Q: What does r²SCAN+rVV10 give for polar o-Hf0.5Zr0.5O2 co-doped on the cation sublattice with Mg (6.25%) and Nb (12.5%) (fully relaxed, single Hf13Zr13Nb4Mg2O64 SQS)?
A: The average dynamical charge of Nb, Born (transverse) is 6.16 e, the average dynamical charge of Hf, Born (transverse) is 5.29 e, the average dynamical charge of Zr, Born (transverse) is 5.35 e, the average dynamical charge of Mg, Born (transverse) is 2.41 e and the average dynamical charge of O, Born (transverse) is -2.62 e.